Computed values

With GGA-PBEsol, we obtain for SrMg2Sb2 in No. 164 a long-wavelength refractive index (mean over directions) of 3.201.